{"compound": "bare, unpassivated NiSi(010) (space group No. 62, Pnma setting, b shortest)", "system": "surface Ni atom (bonded to 5 Si, and to Ta of the adsorbate; level with the adsorbate-free surface's top heavy atom) beside intact adsorbed TaCl5, 0.89 nm⁻² coverage", "method": "PBEsol ΔSCF on r2SCAN+rVV10 geometries", "remark": "its lab check passed, but had no case like this; the thin slab distorts; the surface is metastable, as it has a lower form; at best metastable, as a reacted form is lower", "ΔBE(Ni 2p3/2) vs. the substrate peak [eV]": -0.15}
{"compound": "wurtzite GaN", "space_group": "P63mc", "system": "In on Ga's site next to a vacancy of N, net spin 0 μB at charge +3 and 1 μB at charge +2", "method": "HSE06 hybrid DFT", "(2+/3+) triple donor level above the valence band [eV]": 0.06, "(2+/3+) triple donor level below the conduction band [eV]": 3.15}
{"compound": "gaseous CH3OC(O)CCH2", "method": "ωB97M-V//ωB97X-D3(BJ)", "remark": "not checked against measurements", "electron affinity E(optimized neutral) − E(optimized anion) [eV]": 1.73}
{"compound": "In-Zn-O in the amorphous phase (In:Zn at. ratio 1:1)", "system": "O atom (bonded to 3 In and 1 Zn; 3.94 Å from the defect) at interstitial H (charge +1; as a hydroxyl; nearest metals Zn at 2.5 Å, Zn at 2.5 Å, In at 2.8 Å, In at 2.9 Å and In at 3.1 Å)", "method": "r2SCAN meta-GGA", "remark": "not checked against measurements; a learned potential made the glass; without the cell's charged background, about 0.2 eV higher per unit of positive charge; with the core hole its sign may differ", "initial-state oxygen 1s core-electron binding energy minus its mean value in the film without defects [eV]": -0.41, "change in the atom's initial-state O 1s binding energy on introducing the defect [eV]": 0.08}